Compound & System & Method & Remark & Maximum Cl–Si bond distance in the adsorbate [angstrom] \\
\hline
SiCl$_4$ adsorbed on the Si-terminated NbSi$_2$(10-12) surface pre-covered by 16.3 F nm⁻² & supercell area of 1.53 nm² & rev-vdW-DF2 & the surface itself rearranges; the layer rearranges into a lower form than its reference; the layer has a lower arrangement that the search missed; may include a further rebuilding of the surface & 2.04 \\